Simulation summary

a-Ga-Zn-O (cation ratio Ga:Zn = 2:1), Ga atom (bonded to 4 O at 1.81 to 1.88 Å), defect-free, quenched sample 1
functional: r²SCAN
remark: such values missed their lab check; a learned potential made the glass
NQCC C_Q for Ga-71: 11.2 MHz
η (EFG): 0.29

amorphous In-Ga-Zn oxide (In:Ga:Zn = 1:3:6), Ga atom (bonded to 4 O; 3.61 Å from the defect) at an O vacancy holding one H (charge -1; as H on metal; the missing O was bonded to 2 Ga and 2 Zn; nearest metals Ga at 1.8 Å, Ga at 2.2 Å, Zn at 2.4 Å, Zn at 2.6 Å and Zn at 2.9 Å)
functional: LAK on r2SCAN geometries
remark: such values missed their lab check; a learned potential made the glass; metals trap two of the electrons, and in HSE06 such forms are almost never as stable as charge +1; the sign means little, as η is near 1
NQCC C_Q for Ga-71: 9.3 MHz

a-In-Ga-O (cation ratio In:Ga = 1:5), Ga atom (bonded to 4 O at 1.80 to 1.94 Å), defect-free, quenched sample 2
functional: LAK on r2SCAN geometries
remark: such values missed their lab check; a learned potential made the glass
NQCC C_Q for Ga-71: -22.7 MHz

glassy Ga2O3, Ga atom (bonded to 5 O at 1.92 to 2.06 Å), defect-free, quenched sample 2
functional: r2SCAN with semicore states
remark: such values missed their lab check; a learned potential made the glass; the sign means little, as η is near 1
NQCC C_Q for Ga-71: 13.3 MHz

glassy InGaZnO4, Ga atom (bonded to 4 O; 3.37 Å from the defect) at an O vacancy (charge +2; the missing O was bonded to 1 In and 3 Zn; nearest metals Zn at 2.2 Å, In at 2.2 Å, Zn at 2.4 Å, Zn at 2.5 Å and Zn at 3.3 Å)
functional: r²SCAN
remark: such values missed their lab check; a learned potential made the glass
NQCC C_Q for Ga-71: -14.4 MHz
η (EFG): 0.81

a-In-Ga-O (cation ratio In:Ga = 2:1), Ga atom (bonded to 4 O; to 5 O without the defect; 2.11 Å from the defect) at an O vacancy holding two H (charge +2; as one H on metal and a hydroxyl; the missing O was bonded to 3 In and 1 Ga; nearest metals In at 2.1 Å, Ga at 2.1 Å, In at 2.4 Å, In at 2.6 Å and In at 3.3 Å)
functional: r²SCAN
remark: such values missed their lab check; a learned potential made the glass
NQCC C_Q for Ga-71: 22.4 MHz
η (EFG): 0.49

a-Ga-Zn-O (cation ratio Ga:Zn = 5:1), Ga atom (bonded to 4 O; 3.20 Å from the defect) at an O vacancy (charge +2; the missing O was bonded to 3 Ga and 1 Zn; nearest metals Ga at 2.1 Å, Ga at 2.3 Å, Ga at 2.8 Å, Zn at 2.9 Å and Ga at 3.1 Å)
functional: r²SCAN
remark: such values missed their lab check; a learned potential made the glass; includes a lasting rearrangement of the glass
NQCC C_Q for Ga-71: -11.4 MHz
η (EFG): 0.75

a-Ga-Zn-O (cation ratio Ga:Zn = 1:1), Ga atom (bonded to 4 O; 2.36 Å from the defect) at an O vacancy (charge +2; the missing O was bonded to 2 Ga and 2 Zn; nearest metals Ga at 1.8 Å, Ga at 2.4 Å, Zn at 2.5 Å, Zn at 2.8 Å and Zn at 2.8 Å)
functional: LAK on r2SCAN geometries
remark: such values missed their lab check; a learned potential made the glass; includes a lasting rearrangement of the glass
NQCC C_Q for Ga-71: -13.9 MHz

a-In–Ga–Zn–O with cation ratio In:Ga:Zn = 1:3:2, Ga atom (bonded to 4 O at 1.80 to 1.84 Å), defect-free, quenched sample 1
functional: LAK on r2SCAN geometries
remark: such values missed their lab check; a learned potential made the glass
NQCC C_Q for Ga-71: 8.6 MHz

a-In-Ga-O (cation ratio In:Ga = 1:2), Ga atom (bonded to 5 O; to 6 O without the defect; 3.05 Å from the defect) at interstitial H (charge -1; as a hydroxyl; nearest metals In at 2.6 Å, In at 2.7 Å, Ga at 2.9 Å, Ga at 3.0 Å and Ga at 3.2 Å)
functional: r²SCAN
remark: such values missed their lab check; a learned potential made the glass; metals trap two of the electrons, and in HSE06 such forms are almost never as stable as charge +1; includes a lasting rearrangement of the glass
NQCC C_Q for Ga-71: 30.9 MHz
η (EFG): 0.24

a-In–Ga–Zn–O with cation ratio In:Ga:Zn = 1:2:1, Ga atom (bonded to 5 O at 1.88 to 2.04 Å), defect-free, quenched sample 2
functional: HSE06 on r2SCAN geometries
remark: such values missed their lab check; a learned potential made the glass
NQCC C_Q for Ga-71: 7.8 MHz

a-In–Ga–Zn–O with cation ratio In:Ga:Zn = 1:4:1, Ga atom (with a share of the trapped electrons; neighbours O at 1.91, 1.94, 1.96 and 2.17 Å; nearest metal Ga at 2.96 Å; 1.65 Å from the defect) at an O vacancy (charge 0; the missing O was bonded to 3 Ga; nearest metals Ga at 1.5 Å, Ga at 1.7 Å, Ga at 2.3 Å, Ga at 3.1 Å and Zn at 3.1 Å)
functional: LAK on r2SCAN geometries
remark: such values missed their lab check; a learned potential made the glass
NQCC C_Q for Ga-71: -10.8 MHz
η (EFG): 0.26

amorphous In-Ga-Zn oxide (In:Ga:Zn = 2:1:1), Ga atom (bonded to 4 O; 2.31 Å from the defect) at an O vacancy (charge +2; the missing O was bonded to 1 In and 2 Ga; nearest metals Ga at 2.3 Å, In at 2.5 Å, Ga at 2.6 Å, In at 3.1 Å and In at 3.6 Å)
functional: HSE06 on r2SCAN geometries
remark: such values missed their lab check; a learned potential made the glass
NQCC C_Q for Ga-71: 23.3 MHz

a-In–Ga–Zn–O with cation ratio In:Ga:Zn = 2:1:2, Ga atom (bonded to 4 O; 3.91 Å from the defect) at an O vacancy holding one H (charge +1; as H on metal; the missing O was bonded to 2 In and 2 Zn; nearest metals In at 2.1 Å, In at 2.3 Å, Zn at 2.5 Å, Zn at 3.1 Å and In at 3.7 Å)
functional: r²SCAN
remark: such values missed their lab check; a learned potential made the glass
NQCC C_Q for Ga-71: -25.1 MHz
η (EFG): 0.19

a-In-Ga-O (cation ratio In:Ga = 3:1), Ga atom (bonded to 4 O; 3.00 Å from the defect) at interstitial H (charge -1; as a hydroxyl; nearest metals In at 2.6 Å, Ga at 2.8 Å, Ga at 2.8 Å, In at 2.9 Å and Ga at 3.0 Å)
functional: LAK on r2SCAN geometries
remark: such values missed their lab check; a learned potential made the glass; it may ionize in a larger cell; metals trap two of the electrons, and in HSE06 such forms are almost never as stable as charge +1
NQCC C_Q for Ga-71: 22.7 MHz

a-In–Ga–Zn–O with cation ratio In:Ga:Zn = 1:1:2, Ga atom (bonded to 4 O at 1.82 to 1.84 Å), defect-free, quenched sample 4
functional: LAK on r2SCAN geometries
remark: such values missed their lab check; a learned potential made the glass; the sign means little, as η is near 1
NQCC C_Q for Ga-71: 6.7 MHz

a-In–Ga–Zn–O with cation ratio In:Ga:Zn = 4:1:1, Ga atom (bonded to 4 O; to 5 O without the defect; 2.31 Å from the defect) at an O vacancy (charge +2; the missing O was bonded to 2 In, 1 Ga and 1 Zn; nearest metals Ga at 2.3 Å, In at 2.3 Å, In at 2.5 Å, Zn at 2.7 Å and In at 3.6 Å)
functional: r²SCAN
remark: such values missed their lab check; a learned potential made the glass; includes a lasting rearrangement of the glass
NQCC C_Q for Ga-71: -8.1 MHz
η (EFG): 0.51

amorphous In-Ga-Zn oxide (In:Ga:Zn = 2:2:1), Ga atom (bonded to 4 O; 2.37 Å from the defect) at interstitial H (charge -1; as a hydroxyl; nearest metals Ga at 2.4 Å, In at 2.6 Å, In at 2.6 Å, In at 2.6 Å and In at 2.9 Å)
functional: LAK on r2SCAN geometries
remark: such values missed their lab check; a learned potential made the glass; it may ionize in a larger cell; metals trap two of the electrons, and in HSE06 such forms are almost never as stable as charge +1
NQCC C_Q for Ga-71: -7.8 MHz

a-In–Ga–Zn–O with cation ratio In:Ga:Zn = 1:1:4, Ga atom (bonded to 4 O; 3.43 Å from the defect) at an O vacancy holding one H (charge +1; as H on metal; the missing O was bonded to 1 In and 3 Zn; nearest metals Zn at 1.9 Å, Zn at 1.9 Å, Zn at 1.9 Å, In at 2.4 Å and Zn at 3.4 Å)
functional: HSE06 on r2SCAN geometries
remark: such values missed their lab check; a learned potential made the glass
NQCC C_Q for Ga-71: -10.9 MHz

a-In-Ga-O (cation ratio In:Ga = 1:1), Ga atom (with a share of the trapped electrons; neighbours O at 1.90, 1.90, 2.00 and 2.16 Å; nearest metal In at 2.65 Å; 3.3 Å from the defect) at interstitial H (charge -1; as a hydroxyl; nearest metals Ga at 2.5 Å, Ga at 2.5 Å, Ga at 2.5 Å, In at 2.5 Å and Ga at 3.1 Å)
functional: HSE06 on r2SCAN geometries
remark: such values missed their lab check; a learned potential made the glass; metals trap two of the electrons, and in HSE06 such forms are almost never as stable as charge +1; includes a lasting rearrangement of the glass
NQCC C_Q for Ga-71: 11.5 MHz
η (EFG): 0.33